Q: What does SevenNet-l3i5 (machine-learned potential) give for Zn2Au2LuMg (P-3m1)?
A: The mean atomic volume is 19.1 Å3/atom.